Computed values

* amorphous SiO₂ surface with 4.1 OH groups per nm², band of the Si-O stretch of O bonded to Hf and Si (mixed with the bend of OH bonded to Hf and Si; the higher in wavenumber of 2 such; one mode per cell) at the reacting site after the step O-H* + O-Hf(OH)3* → (O)2Hf(OH)2* + H2O (earlier: HfCl4 binds at O-H and loses Cl as HCl, then H2O replaces the grafted group's Cl with OH, releasing HCl (three times)), 1.5 nm² cell: GGA-PBEsol (remark: one small patch, and a learned potential made the glass; the product may have lower forms) average length of the stretching bonds 1.612 Å
* bare Rh(111), band of the Co-C stretch of C bonded to Co, O and three Rh (mixed with the skeletal bend at Rh bonded to C, O and 9 Rh; the lower in wavenumber of 2 such; one mode per cell) at the reacting site after the step CoCp(CO)2 → Co(C5H5)(CO)* + CO*, 1.0 nm² cell: rev-vdW-DF2 (remark: the product may have lower forms) average length of the stretching bonds 1.832 Å
* amorphous InGaZnO₄ surface with 6.9 OH groups per nm², band of the Ga-O stretch of O bonded to Ga and Si (one mode per cell) at the reacting site after the step O-Si(SiCl3)Cl2* + H2O → O-Si(SiCl3)Cl(OH)* + HCl (earlier: Si2Cl6 binds at O-H and loses Cl as HCl; SiCl3 = trichlorosilyl), 1.2 nm² cell: GGA-PBEsol (remark: one small patch, and a learned potential made the glass; another conformer than in r2SCAN+rVV10; the product may have lower forms) average length of the stretching bonds 1.802 Å
* amorphous HfO₂ surface with 6.7 OH groups per nm², band of the O-H stretch of hydrogen-bonded OH bonded to two Hf (one mode per cell) at the reacting site before the step O-HfCl3* + H2O → O-HfCl2(OH)* + HCl (earlier: HfCl4 binds at O-H and loses Cl as HCl), 1.2 nm² cell: GGA-PBEsol (remark: one small patch, and a learned potential made the glass) average length of the stretching bonds 1.057 Å
* bare copper (100) substrate, band of the symmetric Cu-N stretch of N bonded to two C and two Cu (mixed with the motion of the slab's own bonds; one mode per cell) at the reacting site after the step SiMe3(NMe2) → SiMe3* + NMe2*, 1.0 nm² cell: rev-vdW-DF2 (remark: the product may have lower forms) average length of the stretching bonds 2.007 Å
* amorphous Si₃N₄ at surface coverages of 4.3 nm⁻² for NH₂ and 4.3 nm⁻² for NH, band of the C-H stretch of CH3 bonded to N (the 3rd highest in wavenumber of 3 such; one mode per cell) at the reacting site after the step N-H* + Hf(NMe2)4 → N-Hf(NMe2)3* + HNMe2, 1.2 nm² cell: rev-vdW-DF2 (remark: one small patch, and a learned potential made the glass; the product may have lower forms) average length of the stretching bonds 1.110 Å
* bare ruthenium (0001) substrate, band of the antisymmetric C-H stretch of CH3 bonded to three Ru (2 modes per cell) at the reacting site after the step NMe2* → NMe* + CH3* (earlier: NMe2 is adsorbed alone), 1.0 nm² cell: rev-vdW-DF2 (remark: the product may have lower forms) average length of the stretching bonds 1.125 Å
* bare Ir(111), band of the antisymmetric N-C stretch of CH3 bonded to N (mixed with the rock of CH3 bonded to N; the higher in wavenumber of 2 such; one mode per cell) at the reacting site before the step NMe2* + H* → HNMe2 (earlier: HNMe2 dissociates at a bond to H), 1.0 nm² cell: r²SCAN+rVV10 average length of the stretching bonds 1.470 Å, Cartesian interatomic force constant along the bond 17.5 eV/Å², contribution of the assigned motion to the band 57 %
* surface-hydroxylated α-Al₂O₃(0001) with bridge-bonded OH at an areal density of 15.3 nm⁻², band of the O-H stretch of hydrogen-bonded OH bonded to two Al and Ru (the lower in wavenumber of 2 such; one mode per cell) at the reacting site after the step O-H* + RuCp2 → O-Ru(C5H5)* + CpH, 1.4 nm² cell: r²SCAN+rVV10 (remark: the product may have lower forms) average length of the stretching bonds 0.978 Å, Cartesian interatomic force constant along the bond 41.9 eV/Å², H-bond length d(H···O) 2.04 Å
* bare cobalt (0001) substrate, band of the Mo-F stretch of F bonded to Mo (one mode per cell) at the reacting site after the step MoF6 → MoF5* + F*, 0.8 nm² cell: r²SCAN+rVV10 (remark: the product may have lower forms) average length of the stretching bonds 1.846 Å, Cartesian interatomic force constant along the bond 24.8 eV/Å²
* bare Mo(110), band of the symmetric Mo-C stretch of CH bonded to two C and Mo (mixed with the symmetric Mo-C stretch of CH bonded to two C and two Mo; one mode per cell) at the reacting site after the step C5H5* → C5H4* + H* (earlier: Cp is adsorbed alone), 1.1 nm² cell: r²SCAN+rVV10 (remark: the product may have lower forms) average length of the stretching bonds 2.323 Å, Cartesian interatomic force constant along the bond 4.7 eV/Å², contribution of the assigned motion to the band 52 %
* bare p(2x2) Si(100) slab with buckled Si–Si dimers, band of the symmetric Hf-Cl stretch of Cl bonded to Hf (one mode per cell) at the reacting site after the step HfCl3* → HfCl2* + Cl* (earlier: HfCl4 dissociates at its bond to Cl), 1.2 nm² cell: r²SCAN+rVV10 (remark: the product may have lower forms) average length of the stretching bonds 2.306 Å, Cartesian interatomic force constant along the bond 15.4 eV/Å²